First-principles data

Compound & Symmetry & Case & Functional & Remark & Result \\
\hline
reactant complex of the gas-phase ligand exchange Sb(N(CH3)2)3 + Al(CH3)3 → Sb(N(CH3)2)2(CH3) + Al(N(CH3)2)(CH3)2 & - & spin singlet & ωB97M-V//ωB97X-D3(BJ) & not checked against measurements & enthalpy at 298 K relative to the separated reactants -107.6 kJ/mol \\
hydrolysis of Si-O in SiF$_{3}$-OGe(OH)$_{3}$ by H2O with H$_{3}$PO$_{4}$ assistance, in water, cluster model of the SiGe oxide & - & extra explicit waters: 3, etchant: 1 M, mechanism: associative & r2SCAN-D4/SMD//B3LYP-D4 & this method missed its lab check & Gibbs energy of the reactant complex relative to the separated reactants (25 °C) 12.1 kJ/mol \\
3C-SiC & #216 & nickel-for-silicon substitution, 3C polytype, charge +1, spin 1/2, about C3v symmetry, nucleus: Ni with 4 C at 1.92 to 1.93 Å, part of the defect and with the most spin & r2SCAN on HSE06 geometries & not checked against measurements & quadrupole coupling eQVzz/h of ⁶¹Ni -38.7 MHz \\
intermediate in the aqueous cleavage of the Si-Cl bond of Si(SiH3)3-Cl (a cluster model of silicon after a halogen's etch) by HF & - & 1 further explicit water, etchant at 1 mol/L, associative path; at this point: adduct & B3LYP-D4/C-PCM & - & Si-Cl distance (bond to the leaving group) 2.531 Å; Si-F distance (new bond) 1.829 Å; angle between the new bond and the bond to the leaving group 179 degrees \\
bare RuAl(110) surface & - & ordered monolayer of the carboxylic acid C19H38O2 (R-COOH → RCOO* + ½ H2, R = octadecyl), packing density 3.19 molecules/nm², 2 per supercell & r2SCAN+rVV10 on rev-vdW-DF2 geometries & not checked against measurements; r2SCAN+rVV10's magnetism here may be an artefact & reaction energy per molecule (from the uncoated surface and the gas, negative if favourable) -2.81 eV; work function of the uncoated surface 4.81 eV \\
H-terminated Ge(110) (one H per surface Ge atom) & - & etch step (*Ge)(*GeH)2Ge• + Cl2(g) → (*Ge)(*GeH)2GeCl + Cl(g) (the dangling bond taking Cl from Cl2), cell area 1.36 nm² & r2SCAN+rVV10 & this method missed its lab check on barriers; no saddle was found; semilocal DFT tends to lower or remove radicals' barriers; the barrier from the intact adsorbed state is unknown & activation barrier (from the start of the path) 0.00 eV \\
polar o-ZrO$_{2}$ co-doped on the cation sublattice with Ba (3.12%) and W (3.12%) & - & fully relaxed, one Zr$_{30}$BaWO$_{64}$ SQS, uniform switching through the tetragonal P4_2/nmc structure & PBEsol & the same calculation in r2SCAN+rVV10 missed its lab check; real films switch at far lower fields & intrinsic coercive field from the path's steepest slope (forward) 7.4 MV/cm; intrinsic coercive field from the path's steepest slope (backward) 7.9 MV/cm \\
CuAl$_{2}$ & #140 & randomly distributed substitutional Nb on Al sites, 2.9 defects per 100 lattice sites, i.e. 4% of the Al sublattice & r2SCAN on PBEsol geometries & many defects may have changed form on relaxing & rough share of the projected density of states at the Fermi level (on Cu) 46 %; rough share of the projected density of states at the Fermi level (on Al) 35 %; rough share of the projected density of states at the Fermi level (on Nb) 19 % \\